Calculated properties

Calculations on MgPt2Si2 (space group C2/m) with MACE-MPA-0 (machine-learned potential) yield a ΔHf of -0.70 eV atom⁻¹.

Calculations on ScZnAlO4 (scandium zinc aluminum oxide) (space group Imma) with r2SCAN yield a min. optical phonon freq. at Γ (imag. as negative) of 138.8 cm⁻¹, a Tr(κL)/3 at room temperature of 15.25 W/(m·K) and an average κL at room temperature (isotopically pure) of 15.46 W/(m·K).

With PET-OMat-S (machine-learned potential), we obtain for ordered MgSnSe1.5Te0.5 (space group Cm) (-3% biaxial strain in the (100) plane) an E(ε) − E(0) of 8.966 meV atom⁻¹ and a mean in-plane stress σ∥ (positive = tensile) of -1.861 GPa.

Calculations on Ga2AlNSb2 (space group I-4m2) with OFR2 yield a theoretical E_gap of 0.00 eV.